Computed values

| Crystal | Space group | System | Theory | Calculated smallest direct gap [eV] |
|---|---|---|---|---|
| cubic perovskite YAlO3 | - | - | PBEsol | 3.406 |
| LiTiNO | P-6m2 | fixed LiZrNO cell | r2SCAN | 0.726 |
| RbCdAs | P4/nmm | - | TPSSh | 0.908 |
| CsIBr6 | R-3m | - | r2SCAN+D3(BJ)-ATM | 1.520 |
| Sn2PtS5Se | P3m1 | - | CAM-B3LYP | 4.673 |
| Sc4La3BiO12 | P1 | biaxially strained by -1% in the (001) plane | HSE06 | 4.672 |
| ordered CaSi0.5Ge0.5O3 | Pmc21 | - | PBEsol | 4.079 |
| Cs2SbOCl5 | I4mm | - | LDA | 1.286 |